Simulation summary

RPBE//r2SCAN+rVV10 run on hydrogen-terminated Si(111) surface with one H atom bonded to each topmost Si, reaction Si-H* + AlMe2(OiPr) → Si-AlMe(OiPr)* + CH4 (ligand exchange on a hydrogen-ended surface), 1.15 nm² supercell (remark: not checked against measurements) finished: ΔE_ads of the pre-reaction complex (negative when bound) = 0.39 eV, energy of reaction ΔE_r (reactants and products both separated) = -0.28 eV, reaction energy from isolated reactants to adsorbed products (before desorption) = -0.06 eV, desorption energy of the gas-phase product = -0.22 eV